DFT results

[BEEF-vdW] (0 0 1)-oriented monoclinic Au3Cu2 surface (C2/m, no. 12), thickness t = 8.9 Å (remark: doubtful: it includes the strain energy of another functional's geometry): surface energy = 0.97 J/m2; vs expt.: Cu0.4Au0.6 (alloy): mean surface energy = 0.91 J/m² (1123 K)
[r2SCAN meta-GGA] (1 1 0)-oriented monoclinic lanthanum disilicate surface (C2/m, no. 12), thickness t = 11.4 Å: surface energy = 0.86 J/m2
[DFT-LDA] (1 1 0)-oriented tetragonal ordered Hg0.5Zn0.5Se surface (I-42d, no. 122), thickness t = 8.3 Å (remark: doubtful: it includes the strain energy of another functional's geometry): surface energy = 0.38 J/m2
[DFT (PBEsol)] (0 0 1)-oriented tetragonal Ag3Pt2 surface (I4/mmm, no. 139), thickness t = 10.3 Å: surface energy = 1.25 J/m2
[MACE-MPA-0 (machine-learned potential)] (1 0 0)-oriented monoclinic Ni7Rh3 surface (C2/m, no. 12), thickness t = 12.7 Å: surface energy = 2.40 J/m2
[DFT (PBEsol)] (11-20)-oriented rhombohedral As4Ga4InP surface (R3m, no. 160), thickness t = 6.0 Å: surface energy = 0.68 J/m2
[MACE-MPA-0 (machine-learned potential)] (11-20)-oriented rhombohedral BiMgO3 surface (R-3, no. 148), thickness t = 8.4 Å: surface energy = 0.76 J/m2
[DFT (PBEsol)] (11-20)-oriented rhombohedral Fe2NiPt surface (R-3m, no. 166), thickness t = 7.8 Å: surface energy = 2.28 J/m2
[r2SCAN meta-GGA] Cu2Al3 (P-3m1), (11-20) surface, 4.1 Å film: surface energy = 1.13 J/m2
[DFT (PBEsol)] (1 0 0)-oriented monoclinic barium titanate surface (C2/m, no. 12), thickness t = 12.9 Å: surface energy = 0.32 J/m2
[HSE06 hybrid DFT] (1 1 0)-oriented tetragonal Bi2Ga surface (I4/mmm, no. 139), thickness t = 13.2 Å (remark: doubtful: it includes the strain energy of another functional's geometry): surface energy = 0.30 J/m2
[HSE12s] (1 1 0)-oriented orthorhombic Fe5Ni2PdPt2 surface (Pmmm, no. 47), thickness t = 8.5 Å (remark: doubtful: it includes the strain energy of another functional's geometry): surface energy = 1.42 J/m2
[r2SCAN meta-GGA] Ba2Se3 (P-1), (001) surface, 19.5 Å film: surface energy = 0.26 J/m2
[DFT (PBEsol)] (1 1 0)-oriented cubic InPdPtSc surface (F-43m, no. 216), thickness t = 9.2 Å: surface energy = 1.29 J/m2
[HISS+SOC] (10-10)-oriented trigonal Co2Ga2Ge surface (P-3m1, no. 164), thickness t = 6.8 Å (remark: doubtful: it includes the strain energy of another functional's geometry): surface energy = 1.94 J/m2
[PET-OMat-S (machine-learned potential)] (0 1 0)-oriented monoclinic Co2La3Ni4 surface (C2/m, no. 12), thickness t = 4.0 Å: surface energy = 1.12 J/m2
[DFT (PBEsol)] (0 0 1)-oriented cubic potassium astatide surface (Fm-3m, no. 225), thickness t = 14.4 Å: surface energy = 0.09 J/m2
[DFT (PBEsol)] (1 0 0)-oriented orthorhombic Ag7Cu surface (Cmmm, no. 65), thickness t = 15.5 Å: surface energy = 1.22 J/m2
[DFT (PBEsol)] (11-20)-oriented rhombohedral Ca2Ga2Mg2Sr surface (R-3m, no. 166), thickness t = 4.8 Å: surface energy = 0.67 J/m2
[DFT-LDA] (0 0 1)-oriented tetragonal GeTe4Y5 surface (I4/m, no. 87), thickness t = 9.0 Å (remark: doubtful: it includes the strain energy of another functional's geometry): surface energy = 0.66 J/m2
[DFT (PBEsol)] IrAl3 (P42/mnm), (100) surface, 13.1 Å film: surface energy = 2.05 J/m2
[HISS+SOC] Ag2CdSiS3Se (Cm), (010) surface, 15.7 Å film (remark: doubtful: it includes the strain energy of another functional's geometry): surface energy = 0.41 J/m2
[DFT (PBEsol)] (11-20)-oriented hexagonal Cu2Ga2YZr surface (P-6m2, no. 187), thickness t = 4.2 Å: surface energy = 1.74 J/m2
[SevenNet-l3i5 (machine-learned potential)] (1 1 0)-oriented tetragonal Mg5Zr4 surface (I4/mmm, no. 139), thickness t = 13.9 Å: surface energy = 1.18 J/m2
[HSE03] Zr2In (C2/m), (100) surface, 11.5 Å film (remark: doubtful: it includes the strain energy of another functional's geometry): surface energy = 1.43 J/m2
[MACE-MPA-0 (machine-learned potential)] (1 0 0)-oriented tetragonal MgPt2Ti2 surface (P4/mbm, no. 127), thickness t = 11.3 Å: surface energy = 1.79 J/m2
[TM] (1 0 0)-oriented tetragonal Au4In surface (I4/m, no. 87), thickness t = 9.9 Å (remark: doubtful: it includes the strain energy of another functional's geometry): surface energy = 1.31 J/m2
[r2SCAN meta-GGA] KMnSbI6 (P312), (11-20) surface, 7.6 Å film: surface energy = 0.08 J/m2
[r2SCAN meta-GGA] (0 1 0)-oriented orthorhombic BFeIr surface (Fdd2, no. 43), thickness t = 9.7 Å: surface energy = 1.97 J/m2
[DFT (PBEsol)] (1 0 0)-oriented tetragonal BiGe2HfO8 surface (I-4m2, no. 119), thickness t = 6.8 Å: surface energy = 0.70 J/m2
[HSE06 hybrid DFT] (1 0 0)-oriented orthorhombic BiCa2CdSb surface (Cmc21, no. 36), thickness t = 4.7 Å (remark: doubtful: it includes the strain energy of another functional's geometry): surface energy = 0.69 J/m2
[DFT (PBEsol)] (1 1 0)-oriented tetragonal InSn2Zr surface (P4/mmm, no. 123), thickness t = 8.2 Å: surface energy = 0.78 J/m2